Calculated properties

crystal  system  theory  remark  result
bare, unpassivated (100) TiN  surface Ti atom (bonded to 5 N, and to Si of the adsorbate; 0.1 Å below the adsorbate-free surface's top heavy atom; one of 2 alike) beside the adsorbed product of the step Si2Cl6 → SiCl3* + SiCl3* (SiCl3 = trichlorosilyl), coverage 0.86 per nm²  r2SCAN ΔSCF on r2SCAN+rVV10 geometries  its lab check passed, but had no case like this; the product may have lower forms  Ti 2p3/2 core-level shift with respect to the substrate line 0.04 eV; initial-state contribution to the substrate-referenced titanium 2p3/2 binding-energy shift 0.01 eV; relaxation contribution to the Ti 2p3/2 chemical shift with respect to the substrate peak 0.03 eV
clean anatase TiO₂(101)  surface Ti atom (bonded to 5 O, and to As of the adsorbate; 0.8 Å below the adsorbate-free surface's top heavy atom) beside intact adsorbed AsH3, coverage 0.86 per nm²  HSE06 ΔSCF on r2SCAN+rVV10 geometries  its lab check passed, but had no case like this; less sure for a transition metal in a compound  Ti 2p3/2 core-level shift with respect to the substrate line -0.19 eV